Within HSE06 on r2SCAN geometries, an O atom (bonded to 1 In, 1 Ga and 1 Zn; 3.83 Å from the defect) at an O vacancy holding one H (charge -1; as H on metal; the missing O was bonded to 1 In, 1 Ga and 2 Zn; nearest metals Ga at 1.2 Å, Ga at 1.7 Å, Ga at 2.8 Å, Zn at 3.0 Å and In at 3.3 Å) in amorphous InGaZnO4 cooled from the melt at 3 K/ps (remark: such values missed their lab check; a learned potential made the glass; it may ionize in a larger cell; metals trap two of the electrons, and in HSE06 such forms are almost never as stable as charge +1) is found to have a ¹⁷O C_Q of 5.24 MHz.
Within LAK on r2SCAN geometries, an O atom (bonded to 3 In and 1 Zn; 2.86 Å from the defect) at an O vacancy (charge +2; the missing O was bonded to 2 In and 1 Zn; nearest metals In at 2.1 Å, Zn at 2.2 Å, In at 2.3 Å, Zn at 2.9 Å and In at 2.9 Å) in a-In-Zn-O (cation ratio In:Zn = 1:1) (remark: such values missed their lab check; a learned potential made the glass) is found to have a ¹⁷O C_Q of 2.45 MHz.
Within DFT (r2SCAN), an O atom (bonded to 2 In and 1 Ga; 3.59 Å from the defect) at interstitial H (charge -1; as a hydroxyl; nearest metals Ga at 2.7 Å, In at 2.7 Å, In at 2.8 Å, In at 2.9 Å and In at 3.1 Å) in amorphous 2:2:1 indium-gallium-zinc oxide (remark: such values missed their lab check; a learned potential made the glass; metals trap two of the electrons, and in HSE06 such forms are almost never as stable as charge +1) is found to have a ¹⁷O C_Q of 4.31 MHz and an EFG asymmetry parameter η of 0.50.
An O atom (bonded to 3 Ga at 1.88 to 1.92 Å) (the lower in coupling of 2 such) in Ga2O3 (amorphous) (defect-free, melt-quenched sample 2) was studied in r2SCAN with semicore states (remark: such values missed their lab check; a learned potential made the glass), where its ¹⁷O C_Q equals 5.26 MHz.
An O atom (bonded to 3 In and 1 Ga; 3.55 Å from the defect) at interstitial H (charge -1; as H on metal; nearest metals In at 1.7 Å, In at 2.1 Å, Zn at 2.9 Å, Ga at 3.0 Å and In at 3.1 Å) in amorphous In-Ga-Zn oxide (In:Ga:Zn = 4:2:3) was studied in LAK on r2SCAN geometries (remark: such values missed their lab check; a learned potential made the glass; usually not the lowest form at this charge), where its ¹⁷O C_Q equals 1.41 MHz.
Within HSE06 on r2SCAN geometries, an O atom (bonded to 3 In at 2.08 to 2.14 Å) in In2O3 (amorphous) (defect-free, melt-quenched sample 2) (remark: such values missed their lab check; a learned potential made the glass) is found to have a ¹⁷O C_Q of 5.82 MHz.
Within HSE06 on r2SCAN geometries, an O atom (bonded to 2 In, 1 Ga and 1 Zn at 1.91 to 2.17 Å) in amorphous 2:1:1 indium-gallium-zinc oxide (defect-free, melt-quenched sample 2) (remark: such values missed their lab check; a learned potential made the glass) is found to have a ¹⁷O C_Q of -3.27 MHz.